Computed values

Within PBEsol, tetragonal Rh4CoAl5 [P4/mmm] is found to have a unit-cell parameter a of 2.950 angstrom and a c lattice constant of 14.68 angstrom.
Within LDA, AuGaS2 [Cc] is found to have a computed E_g of 1.34 eV.
Within HSE06, a neutral Sn vacancy (6-fold site) in AgTlSn2Cl6 [P1] (30-atom cell) is found to have a computed largest spacing between adjacent energy levels near the Fermi level of 2.289 eV and a computed E_gap (HOMO-LUMO) of 2.289 eV.
Within HSE06, the point defect Ag(Ge) in stannite-type Cu2ZnGeS4 (substitution level 1/4) (remark: doubtful: it includes the strain energy of another functional's geometry) is found to have an energy of substitution of 3.64 eV.
Within PBEsol, monoclinic Be6Cd2Zn4Te11Br [Cm] (closely spaced impurity pair) (remark: doubtful) is found to have a net spin magnetisation per cell of 0.222 μ_B, a highest spin magnetic moment among all atomic sites of 0.045 μ_B and an energy change ΔE on forming the pair from isolated defects of -0.487 eV.
The (010) face of monoclinic Pb2HgO2Cl2 [C2/m] (7.8-Å-thick slab) was studied in HSE06, where its computed lowest direct bandgap equals 3.741 eV.
cubic Mg6Si2N [Fm-3m] was studied in BEEF-vdW, where its volume per atom equals 17.0 Å3/atom.
The neutral point defect H(i) in tetragonal YInAl2N4 [I-4] (40-site supercell, all Δμ = 0 relative to the elemental phases) was studied in LDA (remark: doubtful: it includes the strain energy of another functional's geometry), where its formation energy E_f equals 0.90 eV.
The (11-20) face of rhombohedral ZnIn4P4S [R3m] (4.1-Å-thick slab) was studied in PBEsol, where its ionization potential equals 5.41 eV.
Within r²SCAN+rVV10, orthorhombic YMnSi [Pnma] is found to have a near-Fermi-level density of states (DOS, window half-width ≈ 0.4 eV) of 0.630 states/eV per atom and a highest spin magnetic moment among all atomic sites of 3.775 μ_B.
Within HSE06, the point defect Br(S) in monoclinic Ag3SbS2Se2 [C2] (substitution level 1/8) is found to have a computed largest spacing between adjacent energy levels near the Fermi level of 0.746 eV and a computed E_gap (HOMO-LUMO) of 0.000 eV.
Within r²SCAN+SOC, the (11-20) surface of TaVMoC2 [R3m] (9.1 Å film) is found to have a work function φ of 3.87 eV.
Within SevenNet-0 (machine-learned potential), InAl3N4 [R3m] is found to have a volume per atom of 11.9 Å3/atom.
Within HISS, the (110) face of tetragonal Sc4ZrCu5 [P4/mmm] (9.0-Å-thick slab) is found to have a computed E_g of 0.00 eV.
The point defect P(Te) (site 2 of 3) in trigonal Cd5ZnSe3Te3 [P3m1] (substitution level 1/9) was studied in MACE-MPA-0 (machine-learned potential), where its energy of substitution equals 1.12 eV.
Within MS0, hexagonal ZrTi2N3 [P-62c] is found to have a volume per atom of 11.7 Å3/atom.
The (100) face of CrB-type ScSi [Cmcm] (9.9-Å-thick slab) was studied in HSE06, where its computed E_g equals 0.00 eV. Measurements on bulk ScSi (Cmcm) find a band gap of 0 eV (metallic, no gap).
Within r²SCAN+SOC, the neutral point defect V(Ga) in hexagonal CeNiGa [P-62m] (27-site supercell, all Δμ = 0 relative to the elemental phases) (remark: doubtful: it includes the strain energy of another functional's geometry) is found to have a formation energy E_f of 2.50 eV.
Within HSEsol+SOC, the (110) face of tetragonal CaY2Cu [P4/mmm] (12.4-Å-thick slab) (remark: doubtful: it includes the strain energy of another functional's geometry) is found to have a surface formation energy of 0.85 J/m^2.
The (10-10) face of trigonal NbWMn4 [P-3m1] (8.1-Å-thick slab) was studied in PBEsol, where its work function φ equals 4.31 eV.
triclinic AlGaP2Te4Se4 [P1] was studied in r2SCAN, where its volume per atom equals 30.6 Å3/atom.
The neutral point defect V(O) in trigonal RaPtBiO6 [P312] (27-site supercell, all Δμ = 0 relative to the elemental phases) was studied in N12 (remark: doubtful: it includes the strain energy of another functional's geometry), where its formation energy E_f equals 0.92 eV.
The point defect Sb(Sn) in trigonal LaPtSn [P31m] (substitution level 1/9) was studied in r²SCAN+rVV10, where its near-Fermi-level density of states (DOS, window half-width ≈ 0.4 eV) equals 0.422 states/eV per atom.
The (110) surface of CdZnS2 [I-42d] (6.0 Å film) was studied in r2SCAN, where its surface formation energy equals 0.53 J/m^2.